DFT results

* InLiO2 (P63/mmc): r2SCAN meta-GGA formation energy from the elements -1.86 eV/atom
* CrIr2Ni9 (P4/mmm, #123): HSE06 hybrid DFT (remark: doubtful) formation energy from the elements -0.02 eV/atom
* BaCaGeS4 (P2_1/m, #11): AM05 (remark: doubtful: it includes the strain energy of another functional's geometry) formation energy from the elements -1.37 eV/atom
* CoIn2 (Fm-3m, #225): HSE06 hybrid DFT (remark: doubtful: a missing or small moment may come from starting with too little spin, or none) formation energy from the elements 0.31 eV/atom
* CrTa4NbC6 (P2/m): HSE06 hybrid DFT formation energy from the elements -0.58 eV/atom
* Mn2ZnGa (P4/mmm, #123): DFT-LDA (remark: doubtful: it includes the strain energy of another functional's geometry) formation energy from the elements -0.02 eV/atom
* Zr2MoC2 (P4/mbm, #127): SG4 formation energy from the elements -0.42 eV/atom
* FeNi2B (Pnma, #62): SOGGA (remark: doubtful: it includes the strain energy of another functional's geometry) formation energy from the elements -0.27 eV/atom
* Hf5Cr (Cmmm): LAK (remark: doubtful: it includes the strain energy of another functional's geometry) formation energy from the elements 0.22 eV/atom
* Pb2YFe3O8 (P4/mmm): r2SCAN meta-GGA formation energy from the elements -1.89 eV/atom
* Hf2Ti2N (Cmmm): HSE06 hybrid DFT formation energy from the elements -0.79 eV/atom
* BeHg3STe3 (Pmm2, #25): DFT-LDA (remark: doubtful: it includes the strain energy of another functional's geometry) formation energy from the elements -0.20 eV/atom
* Ta2Ag9Ni (I4/mmm, #139), I4/mmm configuration, 67% heteroatomic pairs: DFT (PBEsol) formation energy from the elements 0.48 eV/atom
* Mg2Sc6O (Fm-3m): HSE06 hybrid DFT formation energy from the elements -0.67 eV/atom
* Pb3SnS4 (Cmmm): DFT-LDA (remark: doubtful: it includes the strain energy of another functional's geometry) formation energy from the elements -0.57 eV/atom
* Nb2PtNi (P2_1/m, #11): DFT (PBEsol) formation energy from the elements -0.42 eV/atom
* ZnAl2GeO6 (P-3m1, #164): r2SCAN+D3(BJ) formation energy from the elements -2.40 eV/atom
* MnCo5P (P4/mmm, #123): MACE-MPA-0 (machine-learned potential) formation energy from the elements -0.14 eV/atom
* TaMoFe4 (P-3m1, #164): DFT (PBEsol) (remark: doubtful) formation energy from the elements -0.16 eV/atom
* IrPtNi3Al5 (P4mm): HSE06 hybrid DFT (remark: doubtful: it includes the strain energy of another functional's geometry) formation energy from the elements -0.90 eV/atom
* MgAgZn2S4 (Ama2, #40): DFT (PBEsol) formation energy from the elements -0.70 eV/atom
* Ga4BAs2Sb3 (Imm2, #44): r2SCAN-L (remark: doubtful: it includes the strain energy of another functional's geometry) formation energy from the elements -0.13 eV/atom
* ZnPbO3 (R32, #155): rMS-RPBEl formation energy from the elements -0.82 eV/atom
* TaB2F8 (C2/m, #12): OFR2 (remark: doubtful: it includes the strain energy of another functional's geometry) formation energy from the elements -2.23 eV/atom
* Ba3Ge2Si2 (Immm, #71): DFT (PBEsol) formation energy from the elements -0.54 eV/atom
* BaSnO2 (Pmmn): mBEEF (remark: doubtful: it includes the strain energy of another functional's geometry) formation energy from the elements -2.15 eV/atom
* L10 NiFe (P4/mmm, #123): PET-OMat-S (machine-learned potential) (remark: not the ground state) formation energy from the elements -0.06 eV/atom
* Cr3Pd (Pm-3n, #223): DFT (PBEsol) formation energy from the elements 0.20 eV/atom
* PbAl2SnO6 (P4/mmm): SevenNet-l3i5 (machine-learned potential) formation energy from the elements -1.84 eV/atom
* Ti2Pt2S3Se5 (Pm, #6): r2SCAN+rVV10 formation energy from the elements -0.92 eV/atom
* MgCoC4N4Se4 (I-4, #82): DFT-LDA (remark: doubtful: it includes the strain energy of another functional's geometry) formation energy from the elements 0.22 eV/atom
* Ca2Au5Al2 (P4/mmm): PET-OMAD-S (machine-learned potential) formation energy from the elements -0.56 eV/atom